DFT results

KTlBi2S4 (P2/m, monoclinic) by DFT-r2SCAN => optical dielectric constant calculated with r2SCAN 9.87
Ge2(OH)3F (P31m, trigonal) by DFT-r2SCAN => optical dielectric constant calculated with r2SCAN 3.09
RbMo2SbO8 (Cc, monoclinic) by DFT-r2SCAN => optical dielectric constant calculated with r2SCAN 4.94
Li2B3N3I2 (P321, trigonal) by DFT-r2SCAN => optical dielectric constant calculated with r2SCAN 3.30
Pb2SnF6 (Aem2, orthorhombic) by DFT-r2SCAN => optical dielectric constant calculated with r2SCAN 3.45
sulvanite Cu3NbTe4 (P-43m, cubic) by DFT-r2SCAN => optical dielectric constant calculated with r2SCAN 9.43
huntite-type LuAl3(BO3)4 by DFT-r2SCAN => optical dielectric constant calculated with r2SCAN 3.08
Ag2Mo2O7 (P-1) by DFT-r2SCAN => optical dielectric constant calculated with r2SCAN 5.48
Ag3CuBr4 (P-43m, cubic) by DFT-r2SCAN => optical dielectric constant calculated with r2SCAN 4.53
GaSe (P-6m2) by DFT-r2SCAN => optical dielectric constant calculated with r2SCAN 6.86 [observed: electronic permittivity = 7.3 (ε, single crystal, in the basal plane, 298 K, near 1 um, interference fringes)]
RbBiS2 (R-3m, rhombohedral) by DFT-r2SCAN => optical dielectric constant calculated with r2SCAN 6.87
GaTeCl (Pnnm, orthorhombic) by DFT-r2SCAN => optical dielectric constant calculated with r2SCAN 5.28
Rb2NaAlSb2 (Ibam, orthorhombic) by DFT-r2SCAN => optical dielectric constant calculated with r2SCAN 6.45
LiMgZn3P3 (Cm, monoclinic) by DFT-r2SCAN => optical dielectric constant calculated with r2SCAN 9.09
BaZr2SnO6 (R3m, rhombohedral) by DFT-r2SCAN => optical dielectric constant calculated with r2SCAN 4.90
ordered ZnGe0.5Si0.5Sb2 (I-4, tetragonal) by DFT-r2SCAN => optical dielectric constant calculated with r2SCAN 16.03
CsSi4(SeH)3Se7 (P1, triclinic) by DFT-r2SCAN => optical dielectric constant calculated with r2SCAN 4.14
BaHgSnS4 (Ama2, orthorhombic) by DFT-r2SCAN => optical dielectric constant calculated with r2SCAN 5.38
Ba7HfSn6O21 (R-3) by DFT-r2SCAN => optical dielectric constant calculated with r2SCAN 4.27
RbTl2BS3 (P21/m, monoclinic) by DFT-r2SCAN => optical dielectric constant calculated with r2SCAN 5.85
SrCaNF (R3m, rhombohedral) by DFT-r2SCAN => optical dielectric constant calculated with r2SCAN 4.15
TlPd2S3 (P-3m1, trigonal) by DFT-r2SCAN => optical dielectric constant calculated with r2SCAN 16.06
MgGeO3 (Pna21, orthorhombic) by DFT-r2SCAN => optical dielectric constant calculated with r2SCAN 3.73
Ag3TeSe3Cl (R3m, rhombohedral) by DFT-r2SCAN => optical dielectric constant calculated with r2SCAN 7.04
SrCa2I6 (P312, trigonal) by DFT-r2SCAN => optical dielectric constant calculated with r2SCAN 3.55
YAl2AsSe6 (P1) by DFT-r2SCAN => optical dielectric constant calculated with r2SCAN 6.79
Rb2(NO2)Br (Amm2, orthorhombic) by DFT-r2SCAN => optical dielectric constant calculated with r2SCAN 2.51
CsSnBr3 (R-3c, rhombohedral) by DFT-r2SCAN => optical dielectric constant calculated with r2SCAN 6.04
KAuS (Cmcm) by DFT-r2SCAN => optical dielectric constant calculated with r2SCAN 4.17
tetragonal BiOI by DFT-r2SCAN => optical dielectric constant calculated with r2SCAN 6.99
AlS (P63/mmc, hexagonal) by DFT-r2SCAN => optical dielectric constant calculated with r2SCAN 5.34
cubic BaZrO3 (Pm-3m) by DFT-r2SCAN => optical dielectric constant calculated with r2SCAN 4.49 [observed: electronic permittivity = 4]